First-principles data

[r²SCAN+rVV10 shifted to the HSE06 gap] CsLuFeS3 in Cmcm: refractive index at 589 nm (along a) = 3.62, refractive index at 589 nm (along b) = 2.11, refractive index at 589 nm (along c) = 3.02
[r²SCAN shifted to the HSE06 gap] Na3GaS3 in P21/c: refractive index at 589 nm (along b) = 2.03, refractive index at 589 nm (at 51° from a) = 2.05, refractive index at 589 nm (at 22° from c) = 2.06